Task: estimate the detailed balance with unit sticking on optB88-vdW//rev-vdW-DF2 result for Ru(tmm)(CO)3 adsorbed on Al-terminated RuAl(100) (tmm: trimethylenemethane) (remark: the same calculation in rev-vdW-DF2 missed its lab check on binding energies).
Answer: log10 of the desorption rate constant in s⁻¹ (200 °C) 0.0, log10 of the desorption rate constant in s⁻¹ (300 °C) 3.1 and log10 of the desorption rate constant in s⁻¹ (400 °C) 5.2